Simulation summary

| Formula | Space group | Case | Method | Remark | Result |
|---|---|---|---|---|---|
| CrPO₅ | Cc, #9 | tungsten replacing chromium, 1 out of 4 | HSEsol | - | calculated widest gap in the density of states around E_F 2.252 eV; calculated energy gap between occupied and unoccupied states 2.252 eV; total spin magnetic moment of the cell 4 Bohr magnetons; highest spin magnetic moment among all atomic sites 1.662 Bohr magnetons |
| yttrium copper silicide (YCu₂Si₂) | I4/mmm, #139 | (100)-oriented surface, t_film = 3.9 Å | r²SCAN | - | surface energy 1.70 J/m2 |
| Bi₃AsSe₃(010) surface | P2₁/m, #11 | t_film = 10.5 Å | GGA-PBEsol | - | E_vac − E_CBM 4.59 eV |
| Ba₆IrPtAu₂ intermetallic | R3, #146 | - | DFT-LDA | doubtful: it includes the strain energy of another functional's geometry | E_form -0.43 eV per atom |
| ordered Cd₀.₅Zn₀.₅S | - | film with its surfaces parallel to the (110) planes, ~10 Å thick ({21-30} of the parent hexagonal lattice), outermost S replaced by Se | HISS | - | calculated minimum vertical band gap 2.931 eV |
| Ba₆SrCa₅Mg₄ intermetallic | C2/m, #12 | - | r²SCAN | - | E_form -0.01 eV per atom |
| As2S2Se | P21/c | sheet, 1 layer | HSE06+D3 | - | valence band maximum below the vacuum level 6.23 eV |
| Ba₅NbN₄F₂ | Amm2, #38 | carbon replacing nitrogen (4-fold site), 1 out of 16 | r²SCAN | - | near-Fermi-level density of states (DOS, window half-width ≈ 0.4 eV) 0.183 states/eV per atom |
| rock salt ZrN | Fm3̄m, #225 | neutral vacancy on the zirconium sublattice, 32-atom supercell, N-rich conditions | MACE-MPA-0 (machine-learned potential) | - | formation energy -0.59 eV |
| TaWAu intermetallic | P4/nmm, #129 | (100)-oriented surface, t_film = 6.6 Å | r²SCAN+SOC | - | surface energy 2.72 J/m2 |
| yttrium indium selenide (Y₄InSe₃) | I4/mmm, #139 | - | GGA-PBEsol | - | calculated bandgap energy 0.00 eV |
| Y₂Pt₃CuGa₄ intermetallic | P4̄m2, #115 | neutral antisite copper on the platinum sublattice (5-fold site), 30-atom supercell | GGA-PBEsol | doubtful: it relaxed to a cell whose proportions differ from the given one's by over 8% | near-Fermi-level density of states (DOS, window half-width ≈ 0.4 eV) 0.519 states/eV per atom |
| TaNbSi₃C₅ | P3m1, #156 | neutral lithium interstitial, 40-atom supercell, referenced to the pure elements | PET-OMat-S (machine-learned potential) | - | formation energy 0.46 eV |
| X2-Sc₂SiO₅ | - | neutral silicon self-interstitial, 32-atom supercell, referenced to the pure elements | DFT-LDA | - | formation energy 4.38 eV |
| platinum telluride (PtTe) | R3̄m, #166 | - | HSE06+D3(BJ) | - | near-Fermi-level density of states (DOS, window half-width ≈ 0.4 eV) 0.367 states/eV per atom |
| LaNi2Zn5 | - | (010) film, about 7 Å thick (on the ordered crystal's own axes), with Cd for the outermost Zn | optB88-vdW | doubtful | near-Fermi-level density of states (DOS, window half-width ≈ 0.2 eV) 0.589 states/eV per atom |
| magnesium yttrium nickel silicide (MgYNi₂Si₂) | P3̄m1, #164 | (101̄0)-oriented surface, t_film = 7.0 Å | r²SCAN | - | near-Fermi-level density of states (DOS, window half-width ≈ 0.2 eV) 0.533 states/eV per atom |
| chromium silicide (CrSi₂) | Fddd, #70 | (010)-oriented surface, t_film = 9.5 Å | r²SCAN | - | net magnetization 0.27 μB/atom |
| Pb₄CdSTe₄ | P1̄, #2 | neutral vacancy on the lead sublattice (next to 3 S and 3 Te), 30-atom supercell | HSE | - | calculated widest gap in the density of states around E_F 1.240 eV; calculated energy gap between occupied and unoccupied states 0.000 eV |
| Hf3S3Se2Te | - | neutral S vacancy in a sheet, 36-atom cell | HSEsol | doubtful | E_vac − E_CBM 4.62 eV |
| lithium gold phosphide (LiAuP₂) | C2/m, #12 | (010)-oriented surface, t_film = 8.0 Å | TM | doubtful: it includes the strain energy of another functional's geometry | surface energy 0.95 J/m2 |
| ordered YTe₀.₅S₀.₅(112̄0) surface | P6₃/mmc, #194 | t_film = 4.0 Å | GGA-PBEsol | - | work function φ 3.62 eV |
| BaLa2O2 | I4/mmm | (101) surface, 4.1 Å film | WC | - | near-Fermi-level density of states (DOS, window half-width ≈ 0.2 eV) 0.641 states/eV per atom |
| ZnPVO₅ | C2/c, #15 | neutral vacancy on the phosphorus sublattice, 32-atom supercell, referenced to the pure elements | HSE | - | formation energy 7.11 eV |
| B20 NiSi | P213 | In substituting for Ni, 1 in 16 | DFT-LDA | doubtful: it includes the strain energy of another functional's geometry | energy of substitution 4.62 eV |
| scandium gallium oxide (Sc₃GaO) | Pmmm, #47 | - | r²SCAN | - | K_0 99 GPa |
| Bi₃As₅Te₆ | Pm, #6 | - | r²SCAN | - | ΔH_mix relative to Bi₄Te₃ (R3̄m) and As₄Te₃ (R3̄m) 11.84 meV per atom |
| BaRhPtIn₂ intermetallic | P4/nmm, #129 | (100)-oriented surface, t_film = 4.6 Å | r²SCAN+SOC | - | work function φ 3.29 eV |
| TaW₇ intermetallic | P4̄m2, #115 | - | r²SCAN+SOC | - | near-Fermi-level density of states (DOS, window half-width ≈ 0.4 eV) 0.459 states/eV per atom |
| In₅Sn₂Bi₄ intermetallic | P2/m, #10 | (001)-oriented surface, t_film = 11.0 Å | HSE | doubtful: it includes the strain energy of another functional's geometry | surface energy 0.28 J/m2 |
| Pt₃Ni intermetallic | P6̄m2, #187 | - | HSE | - | near-Fermi-level density of states (DOS, window half-width ≈ 0.4 eV) 0.511 states/eV per atom; spin polarisation near the Fermi level -6.64 %; highest spin magnetic moment among all atomic sites 1.360 Bohr magnetons |
| Ba₂TeH₂ | I4/mmm, #139 | - | DFT-LDA | - | C44 21.63 GPa; Poisson's ratio ν_H in the Hill approximation 0.279; polycrystalline P-wave velocity 3.522 km/s; polycrystalline transverse sound velocity 1.950 km/s; θ_D from the mean sound velocity 221.8 K |